InGaZnO4 in P2/m, Li on Zn's site next to W on In's site, Ga and Zn ordered in rows, charge 0, spin 1, on the In site with 6 O at a mean 2.19 Å, about C1 symmetry, nucleus: O with 1 W at 1.98 Å, 1 Li at 2.05 Å and 2 In at 2.17 to 2.21 Å, 1.98 Å from the atom with the most spin
functional: r2SCAN on HSE06 geometries
remark: sensitive to the k-mesh; in a test radical the isotropic part was over 25% off the all-electron value
¹⁷O isotropic hyperfine coupling constant: -6.21 MHz
anisotropic ¹⁷O hyperfine coupling constant b (A∥ = a + 2b): -3.49 MHz

individual Al atom on the (100) surface of Ta
functional: transition-state theory on PBEsol with r2SCAN+rVV10's prefactor
remark: the same calculation in r2SCAN+rVV10 missed its lab check on barriers
jump rate per path along the easiest diffusion direction at 25 °C: 1.1e-10 s⁻¹
jump rate per path along the easiest diffusion direction at 100 °C: 4.3e-06 s⁻¹
jump rate per path along the easiest diffusion direction at 250 °C: 0.73 s⁻¹
jump rate per path along the easiest diffusion direction at 400 °C: 580 s⁻¹

AlH(CH$_3$)$_2$* → Al(CH$_3$)$_2$* + H* on Cl-precovered Al/Sc-terminated Al$_3$Sc(111) (8.6 Cl/nm²), surface cell area 1.16 nm²
functional: r2SCAN+rVV10//rev-vdW-DF2
remark: the same calculation in rev-vdW-DF2 missed its lab check on clean surfaces' barriers; the layer rearranges into a higher form than its reference, and a lower one may exist; the saddle has no imaginary mode on a rigid slab
activation energy of the reverse reaction from the separately adsorbed products: 0.38 eV

the reaction AlHF* → AlH* + F* on Pt(111)
functional: rev-vdW-DF2
remark: the saddle has no imaginary mode on a rigid slab
aluminum-fluorine distance in the activated complex (bond being broken): 4.33 Å
q$_{ads}$(TS), net Bader charge: 0.84 e
E$_{ZPE}$(TS) − E$_{ZPE}$(IS): -0.02 eV